DFT results

- Zn2Sn2Se3Te [P4/mmm, no. 123]: r²SCAN formation energy -0.3 eV atom⁻¹
- SnSb2Se2Te2, sheet: GGA-PBE mean 2D Young's modulus 79.45 N/m
- NiFeP [P-62m, no. 189]: GGA-PBE net magnetic moment μ 0.4 Bohr magnetons per atom
- SnMn2Fe [Fm-3m, no. 225]: PET-OMat-S (machine-learned potential) formation energy 0.1 eV atom⁻¹
- AlScY2O6 [P-6m2, no. 187], +0.5% biaxial strain in the (0001) plane: MACE-MPA-0 (machine-learned potential) strain energy 0.407 meV per atom, direction-averaged in-plane stress σ_ip (positive for tension) 1.000 GPa
- Ni2PdCo2 [R-3m, no. 166]: GGA-PBEsol electronic density of states near the Fermi level (within about 0.2 eV) 1.218 states/eV per atom, spin polarisation in the vicinity of the Fermi level -73.02 %, maximum site-projected spin moment 1.861 Bohr magnetons
- Ti2NbVSi4 [Pmmm, no. 47], at 2.5 GPa: GGA-PBEsol atomic volume 14 Å3/atom
- NiTi2HfSi4 [Pm, no. 6]: GGA-PBE (remark: doubtful: it includes the strain energy of another functional's geometry) formation energy -0.6 eV atom⁻¹
- NbReCo2P2 [Pmn21]: DFT-LDA (remark: doubtful: it includes the strain energy of another functional's geometry) formation energy -0.7 eV atom⁻¹
- 2H-GaSb, +3.38% shear strain between [1-100] and [11-20]: GGA-PBEsol wavenumber of the lowest-lying optical phonon at the Brillouin zone centre (negative if imaginary) 35.86 cm-1
- As2Se3, two-dimensional (2D) nanosheet: GGA-PBEsol (remark: without LO-TO splitting) ω_max(Γ) 290 cm-1
- In4S3Se3 [R32, no. 155], -1.2% biaxial strain in the (10-10) plane: GGA-PBE calculated bandgap 0.0 eV
- Pd5NiGe2Si [Pm, no. 6]: GGA-PBE atomic volume 15 Å3/atom
- MnCuO2 [P-1, no. 2], +3% uniaxial strain along [001]: GGA-PBE (remark: doubtful) direction-averaged hole mass m_h (harmonic mean) 2.217 m_0
- Be4SeS3 [P-43m, no. 215]: r²SCAN calculated bandgap 3.1 eV
- Se3Cl2 [P21/c, no. 14], +2.4% uniaxial strain along [100]: PBE+D3(BJ) (remark: doubtful) electron effective mass m* 1.05 m_0
- CdCu4O5 [Cm]: PET-OMat-S (machine-learned potential) (remark: without LO-TO splitting) ω_max(Γ) 451 cm-1
- Al3Cu [Pm-3m]: SevenNet-0 (machine-learned potential) atomic volume 15 Å3/atom
- AlB5N6 [P-6m2, no. 187]: DFT-LDA calculated bandgap 3.3 eV
- InS, two-dimensional (2D) nanosheet, +2.4% uniaxial strain along a shortest lattice vector, other dimensions held: PBE+D3(BJ)+SOC electron effective mass m* 0.24 m_0
- Ge2S3Se, two-dimensional (2D) nanosheet, on the lattice of Sn2S3Se: GGA-PBE (remark: doubtful) valence band maximum below the vacuum level 6.5 eV
- CsInCl4 [P42/nmc], -2.25% biaxial strain in the (001) plane: GGA-PBEsol electron effective mass m* 0.57 m_0
- Ti2MnPbO6 [P4/mmm, no. 123]: GGA-PBEsol atomic volume 12 Å3/atom
- cubic BaCl2 [Fm-3m], +1.5% uniaxial strain along [001], other dimensions held: GGA-PBEsol wavenumber of the lowest-lying optical phonon at the Brillouin zone centre (negative if imaginary) 125.8 cm-1, direction-averaged optical dielectric constant 3.005
- Co2PtMn3Sb3 [P3m1, no. 156]: GGA-PBEsol atomic volume 17 Å3/atom
- AlGaN2 [P3m1, no. 156], +2% biaxial strain in the (0001) plane, other dimensions held: PBE+D3(BJ) direction-averaged hole mass m_h (harmonic mean) 0.914 m_0
- In2B3Sb5 [Fmm2, no. 42], at 0.5 GPa: GGA-PBE electronic density of states near the Fermi level (within about 0.2 eV) 0.419 states/eV per atom
- C40 VSi2: GGA-PBEsol formation energy -0.6 eV atom⁻¹; vs experiment: formation enthalpy -30 kcal/mol (298 K)
- SnVS4, two-dimensional (2D) nanosheet, +0.75% biaxial strain in its plane: GGA-PBEsol net magnetic moment μ 0.1 Bohr magnetons per atom
- monoclinic Cr3Se4 [C2/m]: GGA-PBE electronic density of states near the Fermi level (within about 0.2 eV) 0.328 states/eV per atom, spin polarisation in the vicinity of the Fermi level 75.67 %, maximum site-projected spin moment 3.246 Bohr magnetons; vs experiment: ordered moment 3 μB (for Cr, 4.2 K, Cr II site)
- NbTaC2 [P-6m2, no. 187], -0.8% biaxial strain in the (0001) plane: PW91 electronic density of states near the Fermi level (within about 0.2 eV) 0.821 states/eV per atom, average v_F 3.367 10⁵ m/s, strain energy 3.191 meV per atom, direction-averaged in-plane stress σ_ip (positive for tension) -5.035 GPa
- Ag2BaPAs [I4mm, no. 107], on the lattice of BaCu2PAs: DFT-LDA electronic density of states near the Fermi level (within about 0.2 eV) 0.445 states/eV per atom